According to rev-vdW-DF2 on r2SCAN+rVV10 geometries, the reaction B-N + HCl → B-Cl + H-N of one molecule with one B-N bond in sp²-bonded amorphous BN (bond with the minimum transition-state energy among those sampled) (remark: barely checked against measurements; the glass is a bond-switching model; probably about 0.2 eV too low, to judge by coupled cluster on molecules; the molecule may have easier ways to react) has an activation energy relative to the molecule's lowest-energy state next to the bond of 0.03 eV.
At the DD-r2SCAN level, a Si substitutional on P (Si_P) in GaP (ground-state structure at each charge state q) (remark: not checked against measurements) shows an acceptor ionization energy (0/1-) of 0.21 eV, a pressure coefficient of the (0/-1) transition level relative to the valence band maximum of -2 meV/GPa and a pressure coefficient of EC − ε(0/-1) of -16 meV/GPa. In the lab, GaP (zincblende, F-43m) shows a defect level above the valence band of 0.21 eV (for Si, acceptor, P site).
At the rev-vdW-DF2 level, CH2C(O)CHC(O)O adsorbed on Rh(100) shows a sum of net atomic Bader charges over the adsorbate of -1.16 e, an adsorbate-induced work function change, one adsorbate per 1.16 nm² of -0.23 eV and a highest unscaled harmonic adsorbate frequency ω_max of 3087 cm^-1.
According to r2SCAN on r2SCAN+rVV10 geometries, a surface Zr atom (bonded to 6 O, and to Cl of the adsorbate; 1.1 Å below the adsorbate-free surface's top heavy atom) beside the adsorbed product of the step O-H* + AlMe2Cl → O-AlMeCl* + CH4 on hydroxylated monoclinic ZrO₂(001) surface (7.5 bridging OH/nm²) (adsorbate coverage of 0.93 per nm²) (remark: the product may have lower forms) has a ground-state q_Bader(Zr) of 2.64 e and a final-state Bader charge of Zr, including the core-hole charge of 2.69 e.
According to HISS, Ni on Y's site in cubic Y2O3 [Ia-3] (on the Y site with 6 O neighbours at a mean 2.28 Å, net spin 1 μB at charge +2 and 0 μB at charge +1, in a metastable form at charge +2) (remark: the same atoms are lower as another defect; the carrier changes its orbital on the way; the host also self-traps holes; such barriers missed their lab check, and real ones can be far lower) has an activation barrier for capture of a hole at charge +1, Marcus model of 0.04 eV.
At the r2SCAN level, a Zn atom (bonded to 5 O; 3.55 Å from the defect) at an O vacancy holding one H (charge +1; as H on metal; the missing O was bonded to 2 In and 2 Zn; nearest metals Zn at 1.9 Å, In at 2.1 Å, In at 2.2 Å, Zn at 2.7 Å and Zn at 3.4 Å) in amorphous ternary oxide containing indium and zinc in a mole ratio of 1 to 2 (remark: not checked against measurements; a learned potential made the glass; includes a lasting rearrangement of the glass; without the cell's charged background, about 0.2 eV higher per unit of positive charge; with the core hole its sign may differ) shows an initial-state ΔBE(Zn 1s) vs. the Zn mean in the defect-free film of -0.21 eV and an initial-state Zn 1s core-level binding energy shift relative to the same atom in the defect-free structure of 0.03 eV.
According to RPBE, a periodically ordered alloy containing 1 W_Cu per 16 Cu lattice sites in Cu [Fm3̄m] (charge-neutral Cu₁₅W supercell (Im-3m) under uniaxial tensile stress along [110]) has a true stress in tension at 1% strain of 1.09 GPa, a true stress in tension at 2.5% strain of 2.36 GPa, a true stress in tension at 5% strain of 3.70 GPa, a true stress in tension at 6.2% strain of 3.99 GPa, a true stress in tension at 7% strain of 4.00 GPa and a true stress in tension at 7.5% strain of 4.04 GPa.
At the r2SCAN level, Si diffusing by the vacancy mechanism in AlRu [Pm3̄m] (starting from an Si_Ru–V_Ru pair, whose minimum-energy arrangement puts Si on the Al sublattice) shows a Bader charge on Si in the most stable configuration of 0.53 e, a μ(Si) in the lowest-energy state of 0 μ_B, a defect-induced volume change upon relaxation, lowest-energy state of 0.8 Å3, a shortest Si-Ru distance in the lowest-energy state of 2.38 Å and a shortest Si-Al distance in the lowest-energy state of 2.84 Å.
According to r2SCAN, interstitial B atom at the C-type core of the Frank partial of vacancy character in SiC [P6₃mc] (polytype 4H, Burgers vector b = 1/4[0001], line sense ⟨11-20⟩, fault lying in (0001), best core structure located, defects 12.3 Å apart along the core) (remark: this method missed its lab check in Si; the clean core has a lower form, which was corrected for; the core shifts or is rebuilt, so it depends on the defects' spacing) has a segregation energy from the bulk (charge state +1) to the dislocation core (charge state 0), Fermi level at mid-gap, sign chosen so that positive means attraction of 5.78 eV, a defect–dislocation binding energy for q = +2, positive for attraction of 4.67 eV, a defect–dislocation binding energy for q = +1, positive for attraction of 5.10 eV and a defect–dislocation binding energy for q = 0, positive for attraction of 6.93 eV.
According to binary-encounter-Bethe (BEB) theory on G0W0 levels//ωB97X-D3(BJ), gaseous GaOBr (name: bromooxogallium) (remark: not checked against measurements) has a kiz (Maxwellian, Te = 2 eV) of 2.1e-16 m³/s, a kiz (Maxwellian, Te = 3 eV) of 1.8e-15 m³/s, a kiz (Maxwellian, Te = 5 eV) of 1.2e-14 m³/s and a kiz (Maxwellian, Te = 10 eV) of 6.1e-14 m³/s.
According to r2SCAN on r2SCAN+rVV10 geometries, an O atom (bonded to H and C) of intact adsorbed HCOOH on bare In0.5Ga0.5As(110) (coverage 0.69 per nm²) (remark: the alloy is an ordered stand-in) has a ground-state q_Bader(O) of -1.19 e.
According to r2SCAN ΔSCF on r2SCAN+rVV10 geometries, a Cl atom (in Cl4Si2; bonded to Si; one of 4 alike) of reacted Si2Cl6 (split into Cl4Si2 (on O) and 2 × Cl (on Hf)) on clean m-HfO₂(001) (adsorbate coverage of 0.95 per nm²) (remark: its lab check passed, but had no case like this; the surface is metastable, as it has a lower form; other products may be lower) has a Cl 2p3/2 binding energy (referenced to the vacuum level of the adsorbate-free surface, calibrated to one measured line) of 204.59 eV.
At the transition-state theory on ωB97M-V//r2SCAN+rVV10 level, the reaction O-Co(iPr-amd)* + N2H4 → O-Co(NHNH2)* + HiPr-amd (co-reactant's ligand exchange; following O-H* + Co(iPr-amd)2 → O-Co(iPr-amd)* + HiPr-amd; the grafted Co is bonded to one O and one OH of the surface; iPr-amd = N,N'-diisopropylacetamidinato) on alpha-cristobalite SiO₂ (101) surface, single silanol coverage 4.9 /nm² (A = 1.63 nm² per surface cell) (remark: r2SCAN+rVV10 missed its lab check on barriers; the products lie above the transition state; the reference surface isn't in its lowest form; the reference surface relaxed to a lower form) shows a log₁₀ of the first-order rate constant for reaction from the adsorbed state, in s⁻¹, at 100 °C of 6.5, a log₁₀ of the first-order rate constant for reaction from the adsorbed state, in s⁻¹, at 200 °C of 7.8, a log₁₀ of the first-order rate constant for reaction from the adsorbed state, in s⁻¹, at 300 °C of 8.7 and a log₁₀ of the first-order rate constant for reaction from the adsorbed state, in s⁻¹, at 400 °C of 9.3.
According to r2SCAN, an In atom (bonded to 5 O; 3.66 Å from the defect) at an O vacancy holding two H (charge +2; as one H on metal and a hydroxyl; the missing O was bonded to 2 Ga and 1 Zn; nearest metals Ga at 1.7 Å, Zn at 2.1 Å, Ga at 2.9 Å, Ga at 3.1 Å and Zn at 3.3 Å) in amorphous InGaZnO_x (In/Ga/Zn molar ratio 1/2/1) (remark: such values missed their lab check, which had only other elements; a learned potential made the glass; includes a lasting rearrangement of the glass) has a C_Q (e²qQ/h) of ¹¹⁵In of 98 MHz and an EFG asymmetry parameter η of 0.50.
At the r2SCAN level, InAlP₂ (P-4m2) at a substitutional Be doping level of 1.4×10²¹/cm³ (12.5% of In positions) (neutral dopants arranged periodically in an ordered alloy, cell fixed to the undoped r2SCAN cell) (remark: the same calculation in HSE06 missed its lab check) shows an effect of spin-orbit interaction on the optical effective mass m*_opt (pure host, rigid bands, equal hole count) of 4 %.
At the HSE06 on r2SCAN+rVV10 geometries level, zinc blende AlN with Li on 12.5% of the cation sites and Ta on 12.5% of the cation sites (stress-free, one quasi-random Al36Li6Ta6N48 cell) (remark: not checked against measurements) shows an energy referenced to the wurtzite polymorph of -5.2 meV per formula unit.
According to ωB97M-V/SMD//B3LYP-D4, the first transition state in the aqueous cleavage of the Si-N bond of Si(NHSiH3)(NH2)2-NHSiH3 (a cluster model of silicon nitride) by two HF (3 further explicit waters, etchant at 1 mol/L, its parts already together, associative path; at this point: Si-F forms and H transfer) has a Wiberg index of the scissile Si–N bond to the leaving group of 0.82, a charge of the central Si in Knizia's intrinsic atomic orbital scheme of 1.76 e, an IAO charge on the leaving N of -1.18 e and a Wiberg bond index (WBI) for the incipient Si–F bond of 0.09.
According to LAK ΔSCF on r2SCAN geometries, a Zn atom (neighbours O at 2.02, 2.03, 2.05, 2.08 and 2.12 Å; nearest metal Zn at 2.92 Å; 3.69 Å from the defect) at interstitial H (charge +1; as a hydroxyl; nearest metals In at 2.7 Å, Zn at 2.7 Å, In at 2.8 Å, In at 2.9 Å and In at 3.2 Å) in amorphous ternary oxide containing indium and zinc in a mole ratio of 5 to 1 (remark: not checked against measurements; a learned potential made the glass; includes a lasting rearrangement of the glass; without the cell's charged background, about 0.2 eV higher per unit of positive charge) has a zinc 2p core-level binding energy minus its mean value in the film without defects of -0.37 eV.
At the DD-PBE0 on HSE06 geometries level, an Ir substitutional on Al (Ir_Al) in sapphire (Al₂O₃) (charge -1, spin 1/2, about C1 symmetry, nucleus: O with 3 Al at 1.83 to 2.00 Å and 1 Ir at 2.08 Å, 2.08 Å from the atom with the most spin) shows an a_iso(¹⁷O) of -8.05 MHz, a ¹⁷O dipolar hyperfine coupling T (A∥ = a_iso + 2T) of -1.93 MHz, a quadrupolar coupling constant χ of oxygen-17 of 2.90 MHz and a spin density integrated over the atom's Voronoi cell of 0.007 electrons.
According to ωB97M-V/C-PCM//B3LYP-D4, the aqueous cleavage of the In-P bond of In(OH)2(H2O)-PH2 (a cluster model of InP) by acid hydrolysis with H3O⁺ (no further explicit waters, etchant at 1 mol/L, hydrolysis) (remark: this method missed its lab check; the metal has fewer neighbors than in many solids, so may react far more easily than its film; the metal may hold too few waters; with so few waters the barrier may be far off; ωB97M-V's barriers on metals are below measured ones) has an overall free-energy barrier ΔG‡ (25 °C, largest climb from the reactants or any earlier minimum) of 121.2 kJ mol⁻¹ and a log10(k_Eyring/s⁻¹) per bond at 25 °C with 1 mol/L etchant of -8.4.
At the HSE06 level, a Mg–H defect pair (Mg_Hf–Hᵢ) in ordered Hf₀.₅Zr₀.₅O₂ [Pc] (net spin moment: 1 μB for charge +2, 0 μB for charge +1, metastable defect configuration for charge +1) (remark: from an extrapolated curve; such values missed their lab check) shows an E(q = +2, Req of q = +1) − E(q = +2, Req of q = +2) of 1.20 eV and a Huang–Rhys factor S for relaxation in charge state +2 from the geometry of charge state +1 of 33.
According to r2SCAN-D4//ωB97X-D3(BJ), an intermediate of the gas-phase ligand exchange Ru(acac)2(CO)2 + Al(CH3)2Cl → Ru(acac)Cl(CO)2 + Al(acac)(CH3)2 (singlet, with both the old and the new bonds; acac: acetylacetonate) (remark: not checked against measurements) has a relative enthalpy ΔH at 298 K (isolated reactants taken as zero) of -85.4 kJ mol⁻¹.
According to PW6B95-D3(BJ)//ωB97X-D3(BJ), the gas-phase protolysis of the Rh–Cp bond in Rh(CH2CHCHCH2)Cp by CH₃SH, giving Rh(CH₂CHCHCH₂)(CH₃S) + CpH (remark: the same calculation in ωB97M-V missed its lab check on activation energies; the saddle lies below the separated products; part of the path wasn't followed, so the barrier may be higher) has a 298 K activation enthalpy for the singlet channel measured from the separated-reactant asymptote of 92.6 kJ mol⁻¹.
At the PBEsol level, rutile TiO₂ with 1 Ti replaced by V and 1 O by N in a supercell of 16 formula units (lowest-energy configuration found, relaxed to zero stress, space group Cm) (remark: not checked against measurements) shows a lowest non-acoustic phonon frequency at the gamma point (48-atom cell, LO-TO splitting omitted) of 63 cm^-1 and a highest optic-mode wavenumber at the Brillouin-zone centre (cell of 48 atoms, LO–TO splitting omitted) of 962 cm^-1.
According to rev-vdW-DF2, BCl₃ on the bare nickel (100) surface (1.04 intact molecules per nm²) (remark: the same calculation in r2SCAN+rVV10 missed its lab check; at best metastable, as a reacted form is lower in r2SCAN+rVV10) has an adsorption energy E_ads (negative = exothermic) of -1.54 eV.
According to r2SCAN+rVV10, CO adsorbed on β-Si3N4(0001) with 6.0 Si-H and 6.0 NH per nm² (coverage 0.67 per nm², intact) has an adsorbate charge state from Bader charge analysis (net charge, electron gain negative) of -0.01 e and a vacuum-level change caused by the adsorbate of 0.02 eV.
At the rev-vdW-DF2 level, Ir(hfac) adsorbed on Ir(100) (hfac: hexafluoroacetylacetonate) (remark: this method missed its lab check) shows a formation energy with Ir(s), H₂O(g), CH₄(g), HF(g) and H₂(g) as reference species of 8.83 eV.
According to HSE06 on r2SCAN geometries, an O atom (bonded to 3 Ga; 2.69 Å from the defect) at an O vacancy holding one H (charge -1; as H on metal; the missing O was bonded to 3 Ga; nearest metals Ga at 1.6 Å, Ga at 2.1 Å, Ga at 2.2 Å, Zn at 3.2 Å and Ga at 3.6 Å) in amorphous ternary oxide containing gallium and zinc in a mole ratio of 5 to 1 (remark: such values missed their lab check; a learned potential made the glass; metals trap two of the electrons) has a ¹⁷O C_Q of 6.37 MHz.
At the r2SCAN+rVV10 level, Hf₀.₅Zr₀.₅O₂ with the monoclinic P21/c structure, Tm acceptors on 12.5% of the cation sublattice, O-site vacancies (3.12%) providing charge compensation (fully relaxed Hf₁₄Zr₁₄Tm₄O₆₂ supercell, one special quasi-random structure) shows an effective coordination number of thulium of 6.6, an average bond distance of Tm to its bonded neighbors of 2.256 Å, an effective coordination number of hafnium of 6.5, an average bond distance of Hf to its bonded neighbors of 2.118 Å, an effective coordination number of zirconium of 6.6 and an average bond distance of Zr to its bonded neighbors of 2.136 Å.
At the r2SCAN level, a N–vacancy defect pair (N_O–V_In) in bixbyite In₂O₃ (charge 0, C1 symmetry, atom: the defect's N, with 1 O and 1 In as neighbours) shows a largest principal self-force constant with all other atoms frozen of 60.2 eV/Å², an intermediate principal value of the onsite force-constant tensor Φii (all other atoms clamped) of 3.35 eV/Å² and a self-force constant along the softest principal axis with the rest of the lattice frozen of 2.82 eV/Å².
According to LAK on r2SCAN geometries, an In atom (with a share of the trapped electrons; neighbours O at 2.11, 2.13, 2.16 and 2.40 Å; nearest metal In at 2.86 Å; 1.75 Å from the defect) at an O vacancy with one H 3.2 Å away (charge -1; as H on metal; the missing O was bonded to 4 In; the metals nearest to the vacant site are In at 1.8 Å, In at 1.8 Å, In at 2.4 Å, In at 3.8 Å and In at 3.8 Å) in amorphous In-Ga oxide (In:Ga = 3:1) (remark: such values missed their lab check, which had only other elements; a learned potential made the glass; metals trap two of the electrons, and in HSE06 such forms are almost never as stable as charge +1) has a C_Q (e²qQ/h) of ¹¹⁵In of -345 MHz and an EFG asymmetry parameter η of 0.64.
According to r2SCAN with semicore states, an O atom (bonded to 3 In and 1 Ga at 1.84 to 2.51 Å) in amorphous ternary oxide containing indium and gallium in a mole ratio of 2 to 1 (defect-free, melt-quenched sample 8) (remark: such values missed their lab check; a learned potential made the glass) has a ¹⁷O C_Q of -3.19 MHz.